Computed values

crystal & symmetry & case & functional & remark & result \\
\hline
interfacial S in the Cu(111)/N-TaN(0001) coincidence interface (N-terminated TaN, WC structure type) & - & one solute per 0.66 nm² of interface, lattice-matched at 4:3 surface cells with a 30° twist, mismatch strain of -0.6% and -0.6% taken up by TaN & r²SCAN & not checked against measurements; an idealized interface, with no sites tried inside the TaN & segregation energy from a substitutional site in bulk Cu (negative if bound) (most stable site) -0.05 eV \\
otherwise bare Si(001)-(2×1) with one As atom immediately beneath the site & - & reaction H* + H* → H2(g) (recombinative desorption) at neighbouring atoms of two dimers in one row (Si-H and Si-H), surface supercell of 2.36 nm² & transition-state theory on HSE06-D3(BJ)//r²SCAN+rVV10 & r2SCAN+rVV10 missed its lab check on barriers; a bare dimer is flat rather than buckled in some state; its electronic state is in doubt; the path was followed in a higher electronic state & log10 of the rate constant of crossing the barrier in s⁻¹ (400 °C) -3.6; log10 of the rate constant of crossing the barrier in s⁻¹ (600 °C) 0.5; log10 of the rate constant of crossing the barrier in s⁻¹ (800 °C) 3.0; log10 of the rate constant of crossing the barrier in s⁻¹ (1000 °C) 4.7 \\
RhAl & Pm-3m & off-center O on Al's site & PBEsol + defect scattering theory & not checked against measurements; may not be converged with the cell's size & residual resistivity in the dilute limit 35.1 μΩ cm per at.% \\
the gas-phase ligand exchange ZnCl2 + AlH3 → ZnHCl + AlH2Cl & - & - & ωB97M-V//ωB97X-D3(BJ) & not checked against measurements & reaction enthalpy at 298 K -54.8 kJ/mol; Gibbs energy of reaction at 100 °C and 1 bar -61.1 kJ/mol; Gibbs energy of reaction at 200 °C and 1 bar -63.1 kJ/mol; Gibbs energy of reaction at 300 °C and 1 bar -65.2 kJ/mol; Gibbs energy of reaction at 400 °C and 1 bar -67.4 kJ/mol \\